DFT results

[DFT (PBEsol)] α-cristobalite SiO2(101) with 4.9 single silanols per nm², band of the O-H stretch of weakly hydrogen-bonded OH bonded to Si (the higher in wavenumber of 2 such; 2 modes per cell) at the reacting site before the step O-H* + SiH2I2 → O-SiH2I* + HI, 1.6 nm² cell: mean length of the stretching bonds = 0.979 Å